DFT results

- TiPt2(010) surface (Immm, #71), thickness t = 5.7 Å: HSE03+SOC (remark: doubtful: it includes the strain energy of another functional's geometry) surface energy 2.71 J/m²
- Ca4Pt3(0001) surface (R-3m, #166), thickness t = 7.9 Å: PET-OMat-S (machine-learned potential) surface energy 0.43 J/m²
- Y2ScZn(110) surface (P4mm, #99), thickness t = 4.8 Å: GGA-PBEsol surface energy 1.09 J/m²
- FeCoSb4 (P2/m), (110) surface, 8.4 Å film: GGA-PBEsol (remark: doubtful) surface energy 0.99 J/m²
- CaMgS2(001) surface (Cmcm, #63), thickness t = 8.2 Å: rSCAN (remark: doubtful: it includes the strain energy of another functional's geometry) surface energy 0.37 J/m²
- Mg2FeGa3(10-10) surface (P63/mmc, #194), thickness t = 13.5 Å: HSE03 (remark: doubtful: it includes the strain energy of another functional's geometry) surface energy 0.64 J/m²
- MgSeO4 (magnesium selenate) (I-4, #82), (100) surface, thickness t = 13.5 Å: LDA surface energy 0.43 J/m²
- Pd6ZnSi(100) surface (I4/mmm, #139), thickness t = 8.1 Å: HSE (remark: doubtful: it includes the strain energy of another functional's geometry) surface energy 1.27 J/m²